TaS<sub>2</sub> (P6<sub>3</sub>mc)
functional: vdW-DF3-opt2
D<sub>calc</sub>: 7.13 g/cc
formation energy with respect to competing phases: -5 meV per atom
total DOS at the Fermi energy: 0.79 per eV per atom
observed: TaS2 (hexagonal): density = 6.86 g/cm³ (298 K)

L12 Zr<sub>3</sub>In
functional: r²SCAN
D<sub>calc</sub>: 7.25 g/cc
formation energy with respect to competing phases: -43 meV per atom
cohesive energy (E<sub>coh</sub>): 5.17 eV per atom
total DOS at the Fermi energy: 0.70 per eV per atom

HgCd2S3 (Cc)
functional: r²SCAN+rVV10
D<sub>calc</sub>: 5.72 g/cc
formation energy with respect to competing phases: 18 meV per atom
cohesive energy (E<sub>coh</sub>): 2.69 eV per atom

CaPd<sub>2</sub>Au<sub>4</sub> (I4/mmm)
functional: r²SCAN
D<sub>calc</sub>: 13.33 g/cc
formation energy with respect to competing phases: -12 meV per atom
cohesive energy (E<sub>coh</sub>): 3.88 eV per atom
total DOS at the Fermi energy: 0.33 per eV per atom

La<sub>4</sub>MgMo<sub>2</sub>O<sub>12</sub> (P-1)
functional: r²SCAN+U
D<sub>calc</sub>: 6.17 g/cc
formation energy with respect to competing phases: 47 meV per atom

RuGa<sub>2</sub> (Fddd)
functional: r²SCAN+rVV10
D<sub>calc</sub>: 9.60 g/cc
formation energy with respect to competing phases: -85 meV per atom
cohesive energy (E<sub>coh</sub>): 4.71 eV per atom

Tl3PO4 (P63)
functional: r²SCAN+rVV10
D<sub>calc</sub>: 7.91 g/cc
formation energy with respect to competing phases: -184 meV per atom
cohesive energy (E<sub>coh</sub>): 4.45 eV per atom

sulvanite Cu<sub>3</sub>VS<sub>4</sub> (P-43m)
functional: r²SCAN
D<sub>calc</sub>: 3.95 g/cc
formation energy with respect to competing phases: -122 meV per atom
cohesive energy (E<sub>coh</sub>): 4.24 eV per atom
observed: density = 4 g/cm³ (sulvanite, specific gravity, natural mineral)

La<sub>3</sub>Ti<sub>4</sub>O<sub>12</sub> (Amm2)
functional: r²SCAN+rVV10
D<sub>calc</sub>: 5.69 g/cc
formation energy with respect to competing phases: 23 meV per atom
cohesive energy (E<sub>coh</sub>): 7.12 eV per atom
total DOS at the Fermi energy: 0.26 per eV per atom

Ta<sub>2</sub>Cr<sub>2</sub>C<sub>3</sub> (C2/m)
functional: GGA-PBEsol
D<sub>calc</sub>: 11.18 g/cc
formation energy with respect to competing phases: 3 meV per atom
total DOS at the Fermi energy: 0.48 per eV per atom

Pr<sub>4</sub>Cu<sub>2</sub>O<sub>7</sub> (C2/m)
functional: r²SCAN+rVV10
D<sub>calc</sub>: 6.81 g/cc
formation energy with respect to competing phases: 37 meV per atom

V<sub>3</sub>Mo<sub>2</sub>Ru (Cmmm)
functional: r²SCAN
D<sub>calc</sub>: 8.83 g/cc
formation energy with respect to competing phases: 3 meV per atom
cohesive energy (E<sub>coh</sub>): 5.50 eV per atom
total DOS at the Fermi energy: 0.55 per eV per atom

YMgO (Cmce)
functional: r²SCAN
D<sub>calc</sub>: 3.41 g/cc
formation energy with respect to competing phases: 66 meV per atom
cohesive energy (E<sub>coh</sub>): 5.02 eV per atom
total DOS at the Fermi energy: 0.17 per eV per atom

Y2AsO (Pmmn)
functional: r²SCAN
D<sub>calc</sub>: 5.32 g/cc
formation energy with respect to competing phases: 44 meV per atom
cohesive energy (E<sub>coh</sub>): 5.96 eV per atom
total DOS at the Fermi energy: 0.33 per eV per atom

AgCu<sub>2</sub>AsTe<sub>4</sub> (I-42m)
functional: r²SCAN
D<sub>calc</sub>: 6.08 g/cc
formation energy with respect to competing phases: 15 meV per atom
cohesive energy (E<sub>coh</sub>): 2.88 eV per atom
total DOS at the Fermi energy: 0.17 per eV per atom

La<sub>4</sub>Pt<sub>3</sub> (R-3c)
functional: r²SCAN
D<sub>calc</sub>: 9.70 g/cc
formation energy with respect to competing phases: -6 meV per atom
cohesive energy (E<sub>coh</sub>): 5.81 eV per atom
total DOS at the Fermi energy: 0.82 per eV per atom